First-principles data

Calculations on a Ge vacancy with added H near the interface of pseudomorphic Si0.5Ge0.5 on Si(001) (d_int = 3.5 Å (in Si₀.₅Ge₀.₅, from interface #1)) with DFT-HSE06 (remark: one site in one model; shallow levels aren't counted) yield a stable charge with the Fermi level at the VBM of Si0.5Ge0.5 of 0.00 e and a stable charge with the Fermi level at the CBM of Si0.5Ge0.5 of -2 e.